Q: What does r2SCAN give for monoclinic K2NdO15P5 (Cc)?
A: The maximum squared thickness-shear coupling factor is 1.8 %, the largest thin-film piezoelectric coefficient e_31,f is 0.23 C m⁻² and the maximum piezoelectric energy-harvesting figure of merit (FOM) is 0.91 GPa.

Q: What does r2SCAN+rVV10 give for orthorhombic intermetallic BaSrMgBi2 (Cmc21) (T/K = 300)?
A: The lattice thermal conductivity along the a axis within a single 100 nm grain is 1.6 W/m-K, the lattice contribution to the thermal conductivity along b within one grain of size 100 nm is 0.90 W/m-K and the lattice thermal conductivity along the c axis within a single 100 nm grain is 0.94 W/m-K.